Task: estimate the r2SCAN meta-GGA result for Sr2CaLaO4 (No. 10).
Answer: shortest Ca–O distance 2.46 Å, shortest La–O distance 2.49 Å and shortest Sr–O distance 2.56 Å